DFT results

formula & space group & case & functional & remark & mean electron mass [m_e] \\
\hline
vacancy-ordered double perovskite Cl6Cs2Te & No. 225 & -2.4% [110] uniaxial strain, lateral dimensions fixed & PBE & doubtful & 0.71 \\